Calculated properties

compound, space group, method, density [g/cm³], mean distance to the nearest neighbour [Å], lattice constant a [Å], lattice constant b [Å], lattice constant c [Å], β of the conventional cell [°]
monoclinic Mo3Rh8W, Cm, DFT (r2SCAN), 12.62, 2.691, 5.494, 8.732, 7.233, 100.9